GePd₂Si in P2₁/m by PET-OMAD-S (machine-learned potential) => mean atomic volume 15.2 Å³ per atom
Ti2InN3 in P-3m1, (10-10) surface, 5.3 Å film by DFT-PBE => calculated band gap 0.88 eV